First-principles data

Within r2SCAN, an O atom (bonded to 2 In and 2 Zn; 3.39 Å from the defect) at an O vacancy holding one H (charge -1; as H on metal; the missing O was bonded to 4 Zn; nearest metals Zn at 1.3 Å, Zn at 1.7 Å, Zn at 1.7 Å, Zn at 2.8 Å and In at 3.3 Å) in amorphous oxide of In and Zn in the atomic ratio 1:3 (remark: not checked against measurements; a learned potential made the glass; it may ionize in a larger cell; metals trap two of the electrons, and in HSE06 such forms are almost never as stable as charge +1; includes a lasting rearrangement of the glass; without the cell's charged background, about 0.2 eV higher per unit of positive charge; with the core hole its sign may differ) is found to have an initial-state contribution to the O 1s binding energy shift from the average over O atoms in the defect-free film of -0.03 eV and a defect-induced initial-state shift in the O 1s binding energy of the same atom of -0.01 eV.

An O atom (bonded to 4 In; 3.00 Å from the defect) at interstitial H (charge +1; as a hydroxyl; nearest metals In at 2.7 Å, In at 2.7 Å, In at 2.8 Å, In at 3.1 Å and In at 3.3 Å) in In2O3 in the amorphous state was studied in r2SCAN (remark: not checked against measurements; a learned potential made the glass; includes a lasting rearrangement of the glass; without the cell's charged background, about 0.2 eV higher per unit of positive charge; with the core hole its sign may differ), where its initial-state contribution to the O 1s binding energy shift from the average over O atoms in the defect-free film equals 0.55 eV and its defect-induced initial-state shift in the O 1s binding energy of the same atom equals -0.03 eV.